Calculated properties

Calculations on CeZr<sub>3</sub>C<sub>2</sub>N<sub>2</sub> in P2<sub>1</sub>/m with r2SCAN yield a modulus of elasticity in shear of 144 GPa and a Young's modulus of 351 GPa.
Calculations on ReIrSi<sub>2</sub> in P2<sub>1</sub> with r2SCAN yield an incompressibility of 205 GPa.
Experimentally, Rh (Fm-3m) has a density of 12500 kg/m³ (293 K). Calculations on Rh in Cm with PBEsol yield a density of 12.38 g/cm3, an energy above the convex hull of competing phases of 98 meV per atom and a DOS at the Fermi level of 1.31 per eV per atom.
Calculations on a (110) slab of orthorhombic ZnSnN<sub>2</sub> in Pna2<sub>1</sub> with r2SCAN yield a surface energy per unit area of 1.56 J/m^2.
Calculations on BiScO<sub>4</sub> in Cmmm with r2SCAN+rVV10 yield a cell volume per atom of 12.8 A^3/atom.
Calculations on HfZnGa<sub>5</sub>P<sub>7</sub> in C222 with r2SCAN yield a density of 4.58 g/cm3 and an energy above the convex hull of competing phases of 111 meV per atom.
Calculations on Pt6InAl in P4/mmm with r2SCAN+rVV10 yield an E<sub>f</sub> of -0.57 eV atom⁻¹.
Calculations on a (100) slab of GeSi<sub>2</sub>O<sub>6</sub> in Pnma (against: GaAs) with HSE06, as a correction to r2SCAN yield an ionization energy (HSE06) of 9.77 eV and an electron affinity (EA) from the HSE06 hybrid functional of 3.85 eV.
With r2SCAN+rVV10, we obtain for ordered K<sub>0.5</sub>Na<sub>0.5</sub>NbTe<sub>2</sub> in P-3m1 an E<sub>f</sub> of -0.78 eV atom⁻¹.
Calculations on Zr7W2Ge2C8 in P63/mmc with LDA yield a cell volume per atom of 13.0 A^3/atom.
Calculations on ordered Hf<sub>0.5</sub>Zr<sub>0.5</sub>O<sub>2</sub> in Pban with HSE06 yield a calculated band-gap energy of 5.99 eV.
With r2SCAN, we obtain for ScGe in Cmcm an incompressibility of 97 GPa.